| compound | symmetry | method | formation energy per atom [eV per atom] |
|---|---|---|---|
| Cu2 Mg2 P4 Sr3 | #164 | r²SCAN | -1.04 |
| Bi1 Cs1 Mg4 Sb2 | #123 | r2SCAN+rVV10 | -0.57 |
| SrPd2Au4 | I4/mmm | r²SCAN | -0.46 |
| Al3 Hf2 Ti1 | #194 | r²SCAN | -0.42 |
| Cl5 Ga1 Pu1 | #15 | r2SCAN+rVV10 | -1.73 |
| Au4 Mn3 Pd2 | #2 | r²SCAN | -0.33 |
| Ge1 Np3 S8 Tl3 | #166 | r2SCAN+rVV10 | -1.23 |
| Cr1 S4 V1 | #187 | r2SCAN+rVV10 | -0.88 |
| Ir1 Mg2 P1 | #38 | r²SCAN | -0.56 |
| Al2 S1 Se2 | #109 | r2SCAN+rVV10 | -1.02 |
| Cr2 Ir3 Rh3 | #187 | r²SCAN | -0.17 |
| F4 O1 Rb2 V1 | #33 | r2SCAN+U | -3.04 |